Calculated properties

Within r2SCAN, C_In substitutional defect at a 30° Shockley partial with In core in InP (F-43m) (Burgers vector 1/6⟨112⟩, line along ⟨110⟩, glide plane (111), core structure: glide set, with its core atoms paired along the line, one defect per 16.7 Å of line) (remark: not checked against measurements) is found to have a charge transition level ε(+1/0) in the bulk, relative to the VBM of 0.73 eV.

Within LDA, wurtzite-structure AlN containing 8.33 at.% calcium and 8.33 at.% titanium relative to total cations ((0001) film, -3% biaxial strain, Al40Ca4Ti4N48 SQS cell, homogeneous polarization switching via the h-BN-like structure) (remark: the same calculation in r2SCAN+rVV10 missed its lab check; real films switch at far lower fields) is found to have a forward-switching intrinsic Ec, from the steepest gradient of the energy–polarization path of 44.9 MV/cm and an Ec,int from the path's maximum slope, backward direction of 43.1 MV/cm.

Within ωB97M-V/SMD//B3LYP-D4 with no outer waters, the aqueous conversion of [Cu(C3H5O3)(H2O)2] (distorted T-shaped, singlet, ligand bound by 1 carboxyl O, protonated at alcohol O) to [Cu(C3H5O3)(H2O)] (linear, singlet, ligand bound by 1 carboxyl O, protonated at alcohol O) (balanced by liquid water; ligand, in any protonation state: L-lactate) (remark: not checked against measurements) is found to have a standard-state Gibbs free energy change (25 °C) of -5.4 kJ/mol.

the gas-phase dissociation GaMe3(NCMe) → GaMe3 + MeCN (NCMe: acetonitrile) was studied in CCSD(T)//ωB97X-D3(BJ) (remark: not checked against measurements), where its bond dissociation energy (BDE) at 0 K equals 0.46 eV.